Calculated properties

## monoclinic hafnium oxide in P2₁/c, defect pair of a tungsten substitutional on hafnium and a strontium substitutional on hafnium (W_Hf–Sr_Hf), charge +1, spin 1/2, about C1 symmetry, nucleus: O with 1 O at 2.07 Å and 4 Hf at 2.21 to 2.49 Å, 2.07 Å from the atom with the most spin
DD-PBE0 on HSE06 geometries results
remark: this charge is never the stable one
¹⁷O isotropic hyperfine coupling constant: -77.7 MHz
anisotropic ¹⁷O hyperfine coupling constant b (A∥ = a + 2b): -72.1 MHz
¹⁷O nuclear quadrupole coupling e²Qq/h: -6.53 MHz
local spin population from Voronoi analysis: 0.440 electrons

## Ge(110), with one F on each top Ge atom, etch step H(g) → H (on its neighbour Ge), with the surface's Ge-Ge parted (the first reaction of H• near the Ge-Ge chain bond of (*Ge)(*GeF)2GeF), 1.36 nm² cell
HSE06-D3(BJ)//r2SCAN+rVV10 results
remark: not checked against measurements
ΔE from the separated reactants to the product: -1.19 eV

## 5-coordinate surface site on α-AlF₃(011̄2), ligand transfer F* + NbCl5 → Cl* + NbFCl4, which hands Cl to a top Al atom (originally bonded to 5 F), lateral cell area of 1.92 nm²
rev-vdW-DF2//r2SCAN+rVV10 results
remark: not checked against measurements; the ligand ends on another atom
ΔE (most strongly bound state found → separated products): 1.83 eV

## ZrO₂ in the centrosymmetric, antipolar orthorhombic Pbca structure, lattice-matched to the polar phase's (011) plane under -3% biaxial strain, in its own preferred orientation by energy
DFT-PBEsol results
remark: not checked against measurements
energy difference from the polar Pca2_1 film, E − E_film(Pca2_1): -14.4 meV per formula unit

## wurtzite aluminum nitride, defect pair of interstitial hydrogen and a titanium substitutional on aluminum (Hᵢ–Ti_Al), charge -2, spin 1, about Cs symmetry, nucleus: Al with 4 N at 1.80 to 1.91 Å, 3.15 Å from the atom with the most spin, mean of 2 alike
hybrid DFT (HSE06) results
aluminum-27 nuclear quadrupole coupling eQV_zz/h: -6.39 MHz
quadrupolar asymmetry parameter η_Q: 0.53
local spin population from Voronoi analysis: 0.009 electrons
integrated s spin density inside the atomic PAW sphere: 0.003 electrons
N_p↑ − N_p↓ in the atom's PAW sphere: 0.003 electrons
atomic d spin population ρ_d (PAW sphere): 0.001 electrons

## the gas-phase ligand exchange AlHF2 + BH3 → AlH2F + BH2F
collision-limit rate theory on CCSD(T)//ωB97X-D3(BJ) results
remark: not checked against measurements; no saddle was found, and the real rate may be far lower; the pair may be trapped as a complex
common logarithm of an upper bound on the second-order rate coefficient in cm³ molecule⁻¹ s⁻¹ at 100 °C in the infinite-pressure limit: -14.5
common logarithm of an upper bound on the second-order rate coefficient in cm³ molecule⁻¹ s⁻¹ at 200 °C in the infinite-pressure limit: -13.3
common logarithm of an upper bound on the second-order rate coefficient in cm³ molecule⁻¹ s⁻¹ at 300 °C in the infinite-pressure limit: -12.4
common logarithm of an upper bound on the second-order rate coefficient in cm³ molecule⁻¹ s⁻¹ at 400 °C in the infinite-pressure limit: -11.9

## monoclinic (P21/c) Hf0.25Zr0.75O2 with Y on 12.5% of the cation sites and compensating vacancies on 3.12% of the O sites, stress-free, one quasi-random Zr21Hf7Y4O62 cell
HSE06 on r2SCAN+rVV10 geometries results
remark: not checked against measurements; a more distorted form of the stress-free polar phase is lower
highest occupied level relative to that of the polar Pca2_1 phase, aligned at the anions: -0.08 eV
conduction-band-minimum shift from the polar Pca21 phase's value, anion-aligned: -0.13 eV

## cubic boron phosphide in F4̄3m, tensile loading in the [100] direction, uniaxial stress state
DFT (r2SCAN) results
lateral strain normal to both the tensile axis and [010] at 15% elongation: -1.3 %
lateral strain normal to both the tensile axis and [010] at 17.5% elongation: -1.2 %
lateral strain normal to both the tensile axis and [010] at 20% elongation: -1.2 %
lateral strain normal to both the tensile axis and [010] at 22.5% elongation: -1.0 %
lateral strain normal to both the tensile axis and [010] at 25% elongation: -0.8 %
lateral strain normal to both the tensile axis and [010] at 27.5% elongation: -0.6 %

## CH₂CHCH₂* → CH₂CHCH* + H* on Pt(111)
rev-vdW-DF2 results
remark: this method missed its lab check
reaction barrier measured from the adsorbed reactant: 0.84 eV

## cleavage of the Si–Si bond in the Si cluster model SiH(SiH₃)₂-SiH₃ by aqueous F⁻, 1 M etchant, 4 more waters treated explicitly, associative channel
LC-ωPBE-D3(BJ)/SMD//B3LYP-D4 results
remark: this method missed its lab check
Gibbs free energy barrier at 25 °C (largest rise from the reactants or any preceding minimum): 128.0 kJ mol⁻¹
log10 of the reaction rate per bond in 1/s from the Eyring equation at 25 °C with 1 M etchant: -9.6

## InGaZnO4 in P2/m, interstitial N, Ga and Zn ordered in rows, charge 0, spin 1/2, about Cs symmetry, nucleus: In with 5 O at 2.16 to 2.19 Å and 1 N at 2.18 Å, 2.18 Å from the atom with the most spin
r2SCAN on HSE06 geometries results
quadrupolar coupling constant C_Q of ¹¹⁵In: 120 MHz
local spin population from Voronoi analysis: -0.004 electrons

## 4H-SiC in P63mc, S on C's site next to vanadium (V, which isn't a vacancy) on Si's site, in its lowest form at each charge
hybrid DFT (HSE06) results
remark: not checked against measurements
double donor level (2+/+) above E_v: 1.00 eV
pressure dependence of the (+2/+1) level above E_V, d(E_T − E_V)/dP: 11 meV/GPa
pressure coefficient of the energy separation from the (+2/+1) level up to the CBM: -8 meV/GPa